Computed values

Q: What does DFT (r2SCAN) give for Y2Ru3Ge5 in Ibam, #72?
A: The net magnetic moment is 0.00 μB per atom.

Task: estimate the DFT (r2SCAN) result for Cu4HfSe4 in I-42m, #121.
Answer: net magnetic moment 0.00 μB per atom

Task: estimate the DFT (r2SCAN) result for Sc3Ni2Zn3 in P-62m.
Answer: net magnetic moment 0.00 μB per atom

Q: What does DFT (r2SCAN) give for Y3Al in P63/mmc, #194 (remark: the magnetic order is undecided)?
A: The net magnetic moment is 0.34 μB per atom.